Compound	System	Theory	Remark	Transition level above valence band of monolayer WSe2 (+2/+1) [eV]	Transition level below conduction band of monolayer WSe2 (+2/+1) [eV]	Transition level above valence band of amorphous Al2O3 (+2/+1) [eV]	Transition level below conduction band of amorphous Al2O3 (+2/+1) [eV]
V_O near the a-Al2O3/1L-WSe2 interface	2.1 Å into the amorphous Al2O3 from interface 2, at a site bonded to 3 Al	HSE06+D3(BJ)	one site in one model; a metastable level; not converged with the cell's size; a lower structure may be missing; this method missed its lab check	0.64	1.11	2.88	2.56